First-principles data

At the DFT-r2SCAN level, hexagonal IrCu3 (P63/mmc) shows a lattice constant a of 5.189 angstrom, a c of 4.204 angstrom, a calculated density of 12.97 g/cc, an average nearest-neighbor distance ⟨d_NN⟩ of 2.575 angstrom and a smallest interatomic separation of 2.570 angstrom.

According to PET-MAD-S 1.6 (machine-learned potential), monoclinic IrPtGe2 (010) (P21/m) (slab thickness = 5.5 Å) has a surface energy per unit area of 1.54 J m⁻².